Calculated properties

interstitial hydrogen in the asymmetric Σ75 52.2° grain boundary (3 -4 0)/(2 -11 10) of body-centred cubic molybdenum (stability rank 148 (of 210 sites, from the most stable down) by ML interatomic potential, 0.67 solute atoms per nm² of area) was studied in DFT-r2SCAN, where its shortest H-Mo contact equals 1.82 Å, its Bader-analysis charge state of the hydrogen solute (negative = electrons gained) equals -0.55 e and its Voronoi volume of the H solute equals 9.2 Å³.